First-principles data

| Crystal | Space group | System | Theory | Half the trace of the surface stress tensor (tensile positive) [N/m] |
|---|---|---|---|---|
| SrHfPt | P4/nmm | (102) surface, ending in Pt over Sr and Hf | r2SCAN meta-GGA | 0.4 |
| BiMnS2Cl | Pnma | (100) surface, ending in half a plane of S over Bi | r2SCAN meta-GGA | 0.2 |
| Ca6Te5Se | C2/m | (10-1) slab, Ca termination above Ca4Te5Se | r²SCAN+rVV10 | 0.8 |
| Ga3Au4 | I4/mmm | (101) slab, a half-occupied layer of Ga termination above Au | r2SCAN meta-GGA | -0.1 |